Calculated properties

Calculations on the (010) face of monoclinic PbCdSn2Te4 in C2/m (4.4 Å thick) with HSE06 yield a valence band maximum below the vacuum level of 5.1 eV.
With r2SCAN, we obtain for Zn substituting for Al (Zn(Al)) in orthorhombic AgAlSSe in I212121 (1 out of 8) (remark: doubtful: the moment doesn't fit the electron count, so bands are partly filled on this k-mesh) a total spin moment ms of the cell of 0.718 μB and a largest on-site spin moment of 0.080 μB.
With LDA, we obtain for the (10-10) face of hexagonal Y3NiGa3Si2 in P-62m (17.6 Å thick) a vacuum work function of 3.3 eV.
With r2SCAN+D3(BJ), we obtain for a neutral Ga-on-Al antisite in GaAlSeS in P-3m1 (32-atom cell) an average nearest-neighbor outward relaxation at the defect site of 0.004 Å and a max. displacement of host atoms of 0.077 Å.
With HSE06, we obtain for triclinic Hg6ZnCdTe8 in P1 (remark: doubtful: it includes the strain energy of another functional's geometry) an energy of mixing ΔE_mix (reference states: Hg3ZnTe4 and Hg3CdTe4, both in space group Pc) of 0.554 meV atom⁻¹.
With PET-MAD-S 1.6 (machine-learned potential), we obtain for Cd substituting for In (site 1 of 2) in InAlP2 in Aem2 (1 in 8) a substitution energy E_sub of 0.7 eV.
With r2SCAN+D4, we obtain for SrAg3Ga2 in C2/m (remark: doubtful: it includes the strain energy of another functional's geometry) a formation enthalpy of -0.2 eV atom⁻¹.
With PBEsol, we obtain for tetragonal BaCuSn in P4/nmm a stiffness matrix element C33 of 48.20 GPa, a stiffness matrix element C44 of 9.12 GPa, a Hill-averaged Poisson ratio of 0.294, an isotropic aggregate VP of 3.005 km/s, a transverse elastic wave velocity in the polycrystal of 1.622 km/s and a Debye temperature ΘD from the average sound velocity of 178.2 K.
Calculations on tetragonal VRh2Ga in I4/mmm with PBEsol yield an isotropic aggregate VP of 5.856 km/s, a transverse elastic wave velocity in the polycrystal of 2.851 km/s and a Debye temperature ΘD from the average sound velocity of 402.1 K.
Calculations on the (010) face of monoclinic SrAuSbTe3 in P21/m (11.0 Å thick) with HSE06 yield an electron affinity χ of 3.7 eV.
Calculations on a (11-20) surface slab of TiCoAl2 (approximately 8 Å thick, indexed in the unit cell of the ordered structure) with PBEsol yield an a-axis lattice constant of 4.789 Å, a length of lattice vector b of 8.669 Å, an average nearest-neighbour interatomic distance of 2.466 Å and a thickness t measured between outermost atomic centres of 7.051 Å.
Calculations on the (100) face of orthorhombic ZrAgAl in Cmcm (9.3 Å thick) with PBEsol yield an electronic density of states near the Fermi level (within about 0.2 eV) of 0.556 states/eV per atom.
With r2SCAN+rVV10, we obtain for the (100) surface of Hf2Ni2GaBi in I-42d (8.5 Å film) (remark: doubtful: the gap is so narrow that the bands may be crossed or inverted) a calculated Eg^dir of 0.055 eV.
Calculations on Si substituting for Ga (Si(Ga)) (next to 2 As, 1 P and 1 Sb) in monoclinic Ga6PAs3Sb2 in C2 (1 out of 24) with r2SCAN+SOC (remark: doubtful: it includes the strain energy of another functional's geometry) yield a substitution energy E_sub of 1.3 eV.
With HISS, we obtain for the (001) face of cubic MgV4S8 in F-43m (4.9 Å thick) (remark: doubtful: the cells may be in different spin or electronic states, so their differences needn't come from the stated change) a calculated bandgap of 1.8 eV.
Calculations on a neutral Ir vacancy in Ba2IrAgN in P4/mmm (30-atom cell) with r2SCAN+SOC yield an electronic density of states near the Fermi level (within about 0.4 eV) of 0.448 states/eV per atom.
With PBEsol, we obtain for trigonal LaHfSbO6 in P312 a lowest optical-branch frequency at the BZ center (negative for an imaginary mode) of 95.85 cm^-1, a direction-averaged optical dielectric constant of 4.131, a n∞ (orientational average) of 2.033 and a signed birefringence (nε − nω) of -0.136.
Calculations on a neutral Ca interstitial (Ca(i)) in orthorhombic Ca6AgGa5 in Cmmm (36 atoms per supercell) with r2SCAN yield a max. displacement of host atoms of 3.052 Å.
Calculations on a (100) surface slab of Pd4Au4Bi (~9 Å thick, indexed on the ordered crystal's axes, outermost Au replaced by Li) with r2SCAN yield an electronic density of states near the Fermi level (within about 0.2 eV) of 0.452 states/eV per atom.
With PET-OMAD-S (machine-learned potential), we obtain for Li substituting for Au (next to 10 Au and 2 Sn) in Au5Sn in R32 (1 in 20) a substitution energy E_sub of -1.2 eV.
With PBEsol, we obtain for the (110) face of tetragonal ZrRh5Al4 in P4/mmm (8.4 Å thick) an E_surf of 2.2 J m-2.
With HSE06, we obtain for a neutral O vacancy defect (Vac(O)) (4-fold site) in tetragonal Hf3ZrO8 in P-42m (24 atoms per supercell) a calculated largest spacing between adjacent energy levels near the Fermi level of 3.367 eV and a calculated E_gap (HOMO-LUMO) of 2.238 eV.
Calculations on a neutral Ga vacancy in Hf2GaN in R3m (28-atom cell, from the pure elements) with PBEsol yield a defect formation energy of 3.2 eV.
With EV93, we obtain for a 2D sheet of monoclinic AsSeCl in C2/m (3-layer-thick film) a conduction-band effective mass of 0.62 m0.